Simulation summary

Crystal & Symmetry & Case & Theory & Remark & ΔE$_f$ [eV] \\
\hline
V$_8$GaC$_4$ & P$\bar{1}$ & neutral v$_\text{V}$ (site 1 of 4), 26-atom cell, from the pure elements & DFT-HSE06 & doubtful: it includes the strain energy of another functional's geometry & 4.04 \\
Cd$_5$Zn$_2$S$_7$ & Cm & neutral V$_\text{S}$ (site 4 of 7), 28-atom cell, from the pure elements & PET-OMat-S+D3(BJ) (machine-learned potential) & - & 2.60 \\
Mo3S3Br & R-3 & neutral Br-on-Mo antisite, 28-atom cell, from the pure elements & PET-OMat-S (machine-learned potential) & - & 3.83 \\
Co$_2$GaGe & Fm$\bar{3}$m & neutral Ge$_\text{Co}$, 32-atom cell, from the pure elements & PET-OMat-S (machine-learned potential) & - & 2.63 \\
ZrIr7 & Fm-3m & neutral H interstitial, 32-atom cell, Ir-rich & optB88-vdW & doubtful: it includes the strain energy of another functional's geometry & 0.98 \\
AcFBrI & - & neutral I-on-Br antisite in a sheet, 36-atom cell, from the pure elements & PET-OMat-S (machine-learned potential) & - & 0.64 \\
ScRu$_2$Ge$_2$ & I4/mmm & neutral V$_\text{Ge}$, 25-atom cell, from the pure elements & BEEF-vdW & doubtful: it includes the strain energy of another functional's geometry & 1.07 \\
Ti6CuAl & P-6m2 & neutral Al-on-Ti antisite (site 1 of 2), 24-atom cell, from the pure elements & DFT-r2SCAN & - & -0.51 \\
CdHgZn$_3$Te$_5$ & Cm & neutral V$_\text{Te}$ (site 2 of 5), 30-atom cell, from the pure elements & PET-MAD-S 1.6 (machine-learned potential) & doubtful: the cell, or its vacuum, may be too small for this result & 2.10 \\
Sr2Cu3Se2O2 & I4/mmm & neutral Se interstitial, 36-atom cell, from the pure elements & DFT-PBEsol & doubtful: a missing or small moment may come from starting with too little spin, or none & 2.16 \\
Na$_3$InP$_2$O$_8$ & C2/m & neutral He$_\text{i}$, 42-atom cell, from the pure elements & DFT-r2SCAN & - & 0.62 \\
Pd$_{14}$CuBi & Amm2 & neutral V$_\text{Pd}$ (site 5 of 7), 32-atom cell, from the pure elements & DFT (LDA) & doubtful: it includes the strain energy of another functional's geometry & 1.95 \\